DFT results

When the recoil ejection of HfF from the surface of (1̄11) surface of monoclinic HfO₂, hydroxylated with 2.3 terminal and 2.3 bridging OH groups per nm², after exchange of OH for F at 3.1 per nm² (kick along the outward normal to the group HfF as a whole with ligands that it shared with its neighbours, which has 6 Hf-O and 1 F-Hf bonds to the surface and whose Hf lies 2.66 Å below the highest atom, 1.31 nm² cell at 0 K) is calculated with r2SCAN, the pre-recoil average Bader net charge of the oxygen atoms bonded to it is -1.33 e.